First-principles data

[RPBE at r2SCAN's lattice] θ-Al2O3 (C2/m), substitutional Si impurity at the Al site neighboring a substitutional N impurity at the O site, charge +1, at a 3-fold site of O, C1 symmetry, atom: the defect's N, with 1 Si and 2 Al as neighbours: highest local vibrational mode (LVM) frequency with only this atom allowed to move = 805 cm⁻¹